| crystal | system | method | smallest Mn-Ni spacing around the Mn solute [angstrom] | smallest Mn-Al spacing around the Mn solute [angstrom] | Bader charge of the Mn solute [e] | Hirshfeld magnetic moment of the manganese solute [μB] | Voronoi polyhedral volume of the Mn solute atom [Å^3] |
|---|---|---|---|---|---|---|---|
| substitutional Mn on the Al sublattice at the Σ7 (321)/[1̄11] STGB in CsCl-type NiAl | most stable site, one solute atom per 0.92 nm² | r2SCAN meta-GGA | 2.50 | 2.68 | 0.64 | 3.83 | 13.9 |